Computed values

r2SCAN meta-GGA gives ZrTiZnIn in P4mm a mean Bader charge (Zr) of 0.93 e, a mean Bader charge (Ti) of 1.00 e, a mean Bader charge (Zn) of -1.08 e and a mean Bader charge (In) of -0.84 e.
r2SCAN meta-GGA gives La3Ir7Cu2 in R-3m an interband ε2 (3 eV) of 15 and an interband ε2 (5 eV) of 8.4.
r2SCAN meta-GGA gives TiFe<sub>6</sub>Al<sub>5</sub> in C2/m a resistivity times mean free path along worst axis of 41.8 ×10⁻¹⁶ Ω m².
r2SCAN meta-GGA gives ScMn<sub>4</sub>Al<sub>8</sub> in I4/mmm an elastic constant (C11) of 243 GPa, an elastic constant (C12) of 31.0 GPa, an elastic constant (C13) of 34.4 GPa, an elastic constant (C33) of 205 GPa, an elastic constant (C44) of 76.3 GPa and an elastic constant (C66) of 76.7 GPa.